First-principles data

Crystal  Symmetry  Case  Functional  Remark  Result  lab value
C16H4F6P2S2  P-1  -  DD-RSH-CAM  -  computed smallest direct gap 3.490 eV  -
ReMoS2Te2  #8  -  r2SCAN+D3(BJ)  -  shortest distance from Mo to its first shell of neighbours 2.412 Å; longest distance from Mo to its first shell of neighbours 2.747 Å  -
Al4Cu2Ru  #65  -  HSEsol  -  bulk modulus 145 GPa  -
Sn4PbO9  #5  -  r2SCAN+rVV10  -  electron effective mass 1.40 m_e  -
monoclinic NaHO  -  -  DFT-HSE06  -  elastic Debye temperature 409.4 K  -
GaRu8Ge2  #71  -  DFT-r2SCAN  -  formation energy 0.10 eV/atom  -
LaRb2SbTe3S  #6  -  r2SCAN+D3(BJ)+SOC  doubtful  electron effective mass 0.33 m_e  -
FeNiPt2  P-1  -  DFT-HSE06  -  density of states within about 0.2 eV of the Fermi level 0.296 states/eV per atom; spin polarisation near the Fermi level -11.43 %; largest spin moment on one atom 3.660 μB  -
magnesium sesquicarbide  #12  -  DFT-HSE06  -  formation energy 0.17 eV/atom  Mg2C3 (Pnnm): formation enthalpy 79.5 kJ/mol (298 K)
NbCuO3  #12  ε_[001] = +0.5%, uniaxial  DFT-PBEsol  doubtful  electron effective mass 1.91 m_e  -
CuPt-ordered In2AsSb  R3m  -  DFT-r2SCAN  -  volume 31.8 Å³/atom  -
In2Al3N5  #71  -  DFT-PBEsol  without LO-TO splitting  highest zone-center phonon 717 cm-1  -
Sn4AgAuPd2  #164  -  LAK  -  density of states within about 0.2 eV of the Fermi level 0.347 states/eV per atom  -
TiNAt  Pmmn  -  vdW-DF2  -  formation energy -1.21 eV/atom  -
Ag2Te2S  #12  ε_[010] = +1.5%, uniaxial  DFT-r2SCAN  -  longest distance from S to its first shell of neighbours 2.721 Å; mean transverse strain -0.616 %  -
Ta6NiPt  Pm-3  -  r2SCAN+rVV10  -  density of states within about 0.2 eV of the Fermi level 0.951 states/eV per atom  -
Y2CoIr2Ni  C2/m  -  MACE-MPA-0 (machine-learned potential)  without LO-TO splitting  highest zone-center phonon 231 cm-1  -
W5Ti2  #12  ε_[010] = -0.8%, uniaxial  DFT-r2SCAN  -  density of states within about 0.2 eV of the Fermi level 0.777 states/eV per atom; energy relative to the unstrained cell 1.064 meV/atom; uniaxial stress, positive in tension -2.415 GPa  -
Na2BiSbO4  C2  -  evGW0@PBEsol  -  computed band gap 2.27 eV  -
InPd3Ag3Sb  #44  -1.2% (010) biaxial strain  DFT-r2SCAN  -  longest distance from Pd to its first shell of neighbours 3.392 Å; strain normal to the (010) plane 1.157 %  -
SrGeV2O8  #147  -  PET-MAD-S 1.6+D3(BJ) (machine-learned potential)  -  elastic constant C44 40.73 GPa; Poisson's ratio (Hill average) 0.137; longitudinal speed of sound in a polycrystal 4.424 km/s; transverse speed of sound in a polycrystal 2.869 km/s; elastic Debye temperature 395.3 K  -
LaAl5Sr4  #123  -  DFT-r2SCAN  -  volume 30.2 Å³/atom  -
Sb4TeSe3Cl4  #156  -  BEEF-vdW  -  electron effective mass 0.29 m_e  -
CdHf3C2  #194  +0.8% (11-20) biaxial strain  PET-OMAD-S (machine-learned potential)  -  volume 15.7 Å³/atom  -
carbon tetrafluoride  #15  -  optB86b-vdW  -  computed band gap 9.55 eV  -
Ag3Cd  #194  +0.75% (0001) biaxial strain  DFT-PBEsol  -  density of states within about 0.2 eV of the Fermi level 0.252 states/eV per atom; energy relative to the unstrained cell 0.711 meV/atom; mean in-plane stress, positive in tension 1.082 GPa  -
C18H10Cl2O2Se2  P-1  -  r2SCAN+rVV10  doubtful  electron effective mass 5.52 m_e  -
Zr3S2Se2Te2  #164  -1% (0001) biaxial strain  HSE06+D3(BJ)  -  computed band gap 0.00 eV  -
Ti2HfN3  #11  -  MACE-MPA-0 (machine-learned potential)  -  shear modulus (Hill average) 141.2 GPa; Young's modulus (Hill average) 357.3 GPa; Poisson's ratio (Hill average) 0.265; longitudinal speed of sound in a polycrystal 7.229 km/s; transverse speed of sound in a polycrystal 4.085 km/s; elastic Debye temperature 620.8 K  -
CoSi4O10  #130  -  r2SCAN+D3(BJ)  -  largest spin moment on one atom 2.089 μB  -
AlPdLu  #62  ε_[001] = +3%, uniaxial  PET-OMAD-S (machine-learned potential)  -  volume 18.7 Å³/atom  -
Hg2CdMgSe4  #121  -  SevenNet-0 (machine-learned potential)  -  volume 29.7 Å³/atom  -